Computed values

Q: What does HSEsol give for LiBaBr3 [Pnma]?
A: The E_form is -2.2 eV per atom.

Q: What does r²SCAN give for AlCrN2 [R-3m]?
A: The E_form is -1.2 eV per atom.

Task: estimate the PBEsol result for Cs2RbIrO6 [Fm-3m].
Answer: E_form -1.1 eV per atom

In experiments on V3O7 (C2/c), the formation enthalpy is -2327.9 kJ/mol, or -2.4127 eV/atom (298 K).
Q: What does r²SCAN give for V3O7 [P6_3/m]?
A: The E_form is -2.5 eV per atom.

Task: estimate the r²SCAN result for Na2FeSiS4 [I-4].
Answer: E_form -1.0 eV per atom

Q: What does r²SCAN+rVV10 give for Cr2H(NH2)5 [Pm]?
A: The E_form is -0.4 eV per atom.

Task: estimate the r²SCAN+U result for RbMnF5 [P4/mmm].
Answer: E_form -2.7 eV per atom

Experiment gives BeF2 (phase not stated) a formation enthalpy of -1026.8 kJ/mol (298 K).
Task: estimate the r²SCAN result for alpha-cristobalite-type BeF2.
Answer: E_form -3.5 eV per atom

Q: What does r²SCAN+rVV10 give for Na5Ag2Cl7 [I4/mmm]?
A: The E_form is -1.7 eV per atom.

Task: estimate the r²SCAN result for Ag2SiF6 [P-3m1].
Answer: E_form -2.5 eV per atom

Q: What does r²SCAN+rVV10 give for PbHfO3 [Pnma]?
A: The E_form is -2.8 eV per atom.

Q: What does r²SCAN give for Ba2CoRuO6 [R3m]?
A: The E_form is -2.0 eV per atom.

Q: What does r²SCAN+rVV10 give for NdAgSb2 [P4/nmm]?
A: The E_form is -0.8 eV per atom.

As measured, PtBr2 (phase not stated) has a formation enthalpy of -82 kJ/mol (298 K).
Q: What does rev-vdW-DF2 give for PtBr2 [C2/m]?
A: The E_form is -0.1 eV per atom.

Q: What does r²SCAN give for CsAlGeSi4 [Ama2]?
A: The E_form is 0.0 eV per atom.

Task: estimate the r²SCAN result for Na3Li2PdBi2 [P-4m2].
Answer: E_form -0.4 eV per atom

Task: estimate the r²SCAN+rVV10 result for RbMoI4 [P21/m].
Answer: E_form -0.7 eV per atom

Task: estimate the r²SCAN+rVV10 result for CuAuI4 [C2/c].
Answer: E_form -0.1 eV per atom

Task: estimate the r²SCAN result for LuAgF4 [P4/nbm].
Answer: E_form -3.3 eV per atom

Task: estimate the r²SCAN+U result for CrV7O8 [C2/m].
Answer: E_form -2.1 eV per atom

Task: estimate the r²SCAN result for W6Co6C [Fd-3m].
Answer: E_form 0.0 eV per atom

Task: estimate the r²SCAN result for KLaGeS4 [P21].
Answer: E_form -1.5 eV per atom

Q: What does r²SCAN give for CaCO2(SO4) [C2]?
A: The E_form is -2.0 eV per atom.

Measurements on Ti2O3 (R-3c) find a formation enthalpy of -1520 kJ/mol, or -3.151 eV/atom (298 K).
Task: estimate the r²SCAN result for Ti2O3 [Immm].
Answer: E_form -3.2 eV per atom

Q: What does r²SCANh give for LiBeB3N4 [C2]?
A: The E_form is -1.2 eV per atom.

As measured, SnS (Pnma) has a formation enthalpy of -100 kJ/mol (298 K).
Task: estimate the optB86b-vdW result for β-SnS.
Answer: E_form -0.5 eV per atom

Q: What does r²SCAN+rVV10 give for CsSrTeCl [P4/nmm]?
A: The E_form is -2.1 eV per atom.

Q: What does r²SCAN+U+rVV10 give for CrRhO2(OH)2 [Pmc2_1]?
A: The E_form is -1.4 eV per atom.

When NaF (Fm-3m) is measured, the formation enthalpy is -575.4 kJ/mol (298 K).
Q: What does r²SCAN give for NaF [Pm-3m]?
A: The E_form is -2.8 eV per atom.

Q: What does r²SCAN give for YMnSi [P4/nmm]?
A: The E_form is -0.7 eV per atom.

Task: estimate the r²SCAN+U result for CsNaFeO3 [C2/c].
Answer: E_form -1.6 eV per atom

Q: What does r²SCAN give for U2TaWN6 [P-1]?
A: The E_form is -1.3 eV per atom.